Calculated properties

the gas-phase reaction TaCl5 + H2 → TaHCl4 + HCl
functional: ωB97M(2)//PBE0-D3(BJ)
remark: not checked against measurements
apparent enthalpy barrier of the single step at 298 K, relative to infinitely separated reactants: 116.9 kJ mol⁻¹

InCl3 + SiH2Cl2 → In(SiHCl2)Cl2 + HCl (silylation, gas phase)
functional: r²SCAN-D4//ωB97X-D3(BJ)
remark: not checked against measurements
enthalpy of activation at 298 K (singlet pathway, from separated reactants): 127.7 kJ mol⁻¹

gas-phase reaction SiH3OCH(CH3)2 → CH3C(CH3)O + SiH4
functional: r²SCAN+rVV10//PBE0-D3(BJ)
remark: the same calculation in ωB97M-V missed its lab check on main-group barriers
enthalpy of activation at 298 K for a single step: 262.6 kJ mol⁻¹

the gas-phase reaction Si(CH3)3(N(CH3)2) + Si(OH)3(Si(OH)3) → Si(CH3)3(Si(OH)3) + Si(OH)3(N(CH3)2), second reactant: a molecular model of an oxygen vacancy, which is an Si-Si bond; surface modeled: silica
functional: r²SCAN-D4//ωB97X-D3(BJ)
remark: not checked against measurements; part of the path wasn't followed, so the barrier may be higher
enthalpy of activation at 298 K (singlet pathway, from separated reactants): 104.8 kJ mol⁻¹

gas-phase reaction Hf(CH3CH(CH3)O)4 + SiH3OH → Hf(CH3CH(CH3)O)3(OSiH3) + CH3CH(CH3)OH, second reactant: a molecular model of a lone silanol, in its smallest model; surface modeled: silica
functional: r²SCAN-D4//ωB97X-D3(BJ)
remark: not checked against measurements; the saddle lies below the separated products
enthalpy of activation at 298 K (singlet pathway, from separated reactants): -47.5 kJ mol⁻¹

gas-phase reaction Si(CH3)3(OC(CH3)(CHC(CH3)(O))) → Hacac + Si(CH2)(CH3)2, Hacac: acetylacetone (enol)
functional: optB88-vdW//PBE0-D3(BJ)
remark: the same calculation in ωB97M-V missed its lab check on main-group barriers
enthalpy of activation at 298 K for a single step: 276.0 kJ mol⁻¹

the gas-phase reaction Ru(C2H5)Cp(CO)2 → RuHCp(CO)2 + C2H4
functional: r²SCAN+rVV10//PBE0-D3(BJ)
remark: the same calculation in ωB97M-V missed its lab check on main-group barriers; a bond opens before this saddle, over an unknown barrier
enthalpy of activation at 298 K for a single step: 195.1 kJ mol⁻¹

gas-phase reaction BH2(NHtBu) → BH2(NH2) + Me2C=CH2
functional: PBE0-D3(BJ)
remark: not checked against measurements
ΔH‡ (298 K), one step: 323.8 kJ mol⁻¹
entropy of activation at 298 K and 1 bar (one step): 25 J/(mol K)

gas-phase reaction Si3H8 → SiH3SiSiH3 + H2
functional: CCSD(T)//PBE0-D3(BJ)
remark: the same calculation in ωB97M-V missed its lab check on main-group barriers; the saddle lies below the separated products
enthalpy of activation at 298 K for a single step: 201.9 kJ mol⁻¹

addition MoO2Br2(g) + HCl(g) → MoO(OH)Br2Cl(g)
functional: PW6B95-D3(BJ)//ωB97X-D3(BJ)
remark: not checked against measurements; part of the path wasn't followed, so the barrier may be higher
enthalpy of activation at 298 K (singlet pathway, from separated reactants): 57.9 kJ mol⁻¹

TiI4 + SiH(CH3)3 → TiHI3 + SiI(CH3)3 (gas-phase ligand exchange)
functional: PBE0-D3(BJ)//ωB97X-D3(BJ)
remark: not checked against measurements
enthalpy of activation at 298 K (singlet pathway, from separated reactants): 73.6 kJ mol⁻¹

homogeneous gas reaction in which Rh(CH2CHCH2)(CO)2 oxidatively adds SiH2Cl2 to afford Rh(CH2CHCH2)(SiH2Cl)Cl(CO)2
functional: PW6B95-D3(BJ)//ωB97X-D3(BJ)
remark: the same calculation in ωB97M-V missed its lab check on activation energies
enthalpy of activation at 298 K (singlet pathway, from separated reactants): 66.9 kJ mol⁻¹

gas-phase reaction Ge(hmds)2 + HF → GeF(hmds) + SiMe3(NHSiMe3), hmds: bis(trimethylsilyl)amido
functional: ωB97M(2)//PBE0-D3(BJ)
remark: not checked against measurements; the reactants first form a complex; the barrier from the reactants' complex may be much higher
apparent enthalpy barrier of the single step at 298 K, relative to infinitely separated reactants: -6.4 kJ mol⁻¹

the gas-phase reaction GaH2(NH2) → GaH + NH3
functional: CCSD(T)//PBE0-D3(BJ)
remark: not checked against measurements
ΔH‡ (298 K), one step: 257.9 kJ mol⁻¹

homogeneous gas reaction in which CuCl oxidatively adds CH3CH2I to afford Cu(C2H5)ClI
functional: PBE0-D3(BJ)//ωB97X-D3(BJ)
remark: the same calculation in ωB97M-V missed its lab check on activation energies; a lower saddle may exist; backside and radical paths weren't searched
Δ‡H at 298 K (triplet PES, referenced to separated reactants): 152.9 kJ mol⁻¹

the gas-phase reaction SnMe3(iBu) → SnHMe3 + Me2C=CH2
functional: PBE0-D3(BJ)
remark: not checked against measurements
ΔH‡ (298 K), one step: 286.5 kJ mol⁻¹
entropy of activation at 298 K and 1 bar (one step): -12 J/(mol K)

AlCl3 + SiHCl3 → Al(SiCl3)Cl2 + HCl (silylation, gas phase)
functional: PBE0-D3(BJ)//ωB97X-D3(BJ)
remark: not checked against measurements
enthalpy of activation at 298 K (singlet pathway, from separated reactants): 136.2 kJ mol⁻¹

gas-phase reaction ZnH(OMe) → ZnH2 + HCHO
functional: PBE0-D3(BJ)
remark: not checked against measurements
ΔH‡ (298 K), one step: 150.0 kJ mol⁻¹
entropy of activation at 298 K and 1 bar (one step): -9 J/(mol K)

gas-phase abstraction Pt(acac)2 + OH → Pt(CH3C(O)CHC(CH2)O)(acac) + H2O, acac: acetylacetonate
functional: PBE0-D3(BJ)//ωB97X-D3(BJ)
remark: the same calculation in ωB97M-V missed its lab check on activation energies
H(TS) − H(separated reactants) at 298 K on the doublet (S = 1/2) surface: -19.8 kJ mol⁻¹

gas-phase reaction Ge(NMe2)4 → GeH(NMe2)3 + MeN=CH2
functional: ωB97M(2)//PBE0-D3(BJ)
remark: not checked against measurements
ΔH‡ (298 K), one step: 310.6 kJ mol⁻¹

gas-phase reaction Hf(NEtMe)4 + HF → HfF(NEtMe)3 + HNEtMe
functional: ωB97M(2)//PBE0-D3(BJ)
remark: not checked against measurements; the reactants first form a complex; a lower saddle may have been missed; the barrier from the reactants' complex may be much higher
apparent enthalpy barrier of the single step at 298 K, relative to infinitely separated reactants: -46.6 kJ mol⁻¹

SiF4 + BH3 → SiHF3 + BH2F (gas-phase ligand exchange)
functional: ωB97M-V//ωB97X-D3(BJ)
remark: not checked against measurements
enthalpy of activation at 298 K (singlet pathway, from separated reactants): 57.8 kJ mol⁻¹

gas-phase reaction Ru(C2H5)Cp(CO) + Si(OH)(OSiH3)3 → RuH(OSi(OSiH3)3)(C2H5)Cp(CO), second reactant: a molecular model of a lone silanol; surface modeled: silica
functional: ωB97M-V//ωB97X-D3(BJ)
remark: not checked against measurements
enthalpy of activation at 298 K (singlet pathway, from separated reactants): 65.4 kJ mol⁻¹

homogeneous gas reaction in which RhCl(CO) oxidatively adds CH3OH to afford RhH(CH3O)Cl(CO)
functional: ωB97M-V//ωB97X-D3(BJ)
remark: this method missed its lab check on activation energies
Δ‡H at 298 K (triplet PES, referenced to separated reactants): 146.4 kJ mol⁻¹

the gas-phase reaction TiCp(OMe)3 + HF → TiCpF(OMe)2 + MeOH
functional: r²SCAN-D4//PBE0-D3(BJ)
remark: not checked against measurements; the reactants first form a complex; the barrier from the reactants' complex may be much higher
apparent enthalpy barrier of the single step at 298 K, relative to infinitely separated reactants: -26.5 kJ mol⁻¹

the gas-phase reaction ReO3Et → ReO3H + C2H4
functional: PBE0-D3(BJ)
remark: not checked against measurements
ΔH‡ (298 K), one step: 253.1 kJ mol⁻¹
entropy of activation at 298 K and 1 bar (one step): -16 J/(mol K)

the gas-phase reaction SiCl3(NEt2) → SiHCl3 + EtN=CHMe
functional: PBE0-D3(BJ)
remark: not checked against measurements
ΔH‡ (298 K), one step: 274.4 kJ mol⁻¹
entropy of activation at 298 K and 1 bar (one step): -1 J/(mol K)

the gas-phase protolysis In(CH3)3 + HCl → In(CH3)2Cl + CH4
functional: PW6B95-D3(BJ)//ωB97X-D3(BJ)
remark: the same calculation in ωB97M-V missed its lab check on activation energies
enthalpy of activation at 298 K (singlet pathway, from separated reactants): 7.4 kJ mol⁻¹

the gas-phase reaction ZnMe(vinyl) → ZnHMe + C2H2
functional: CCSD(T)//PBE0-D3(BJ)
remark: not checked against measurements
ΔH‡ (298 K), one step: 237.7 kJ mol⁻¹

gas-phase reaction TaCl5 + NH3 → TaCl4(NH2) + HCl
functional: CCSD(T)//PBE0-D3(BJ)
remark: not checked against measurements; the barrier from the reactants' complex may be much higher
apparent enthalpy barrier of the single step at 298 K, relative to infinitely separated reactants: 24.0 kJ mol⁻¹

gas-phase reaction SiMeCl3 + NH3 → SiMeCl2(NH2) + HCl
functional: r²SCAN-D4//PBE0-D3(BJ)
remark: not checked against measurements; the barrier from the reactants' complex may be much higher
apparent enthalpy barrier of the single step at 298 K, relative to infinitely separated reactants: 50.5 kJ mol⁻¹

the gas-phase reaction SnCl3(O2CH) → SnHCl3 + CO2
functional: r²SCAN-D4//PBE0-D3(BJ)
remark: not checked against measurements
ΔH‡ (298 K), one step: 152.8 kJ mol⁻¹